{"compound": "(101) TiMo2Fe2Ru4Zn2Sb surface", "space_group": "I4/mmm, No. 139", "method": "r²SCAN", "surface energy [J m-2]": 2.2}
{"compound": "(10-11) KNaTi2Te4 surface", "space_group": "P-3m1, No. 164", "method": "r²SCAN", "surface energy [J m-2]": 0.3}
{"compound": "(101) tetragonal silver thiogallate surface", "method": "r²SCAN", "surface energy [J m-2]": 0.5}
{"compound": "(100) Sr3BiMnFeTa2O12 surface", "space_group": "Cc, No. 9", "method": "r²SCAN", "surface energy [J m-2]": 1.0}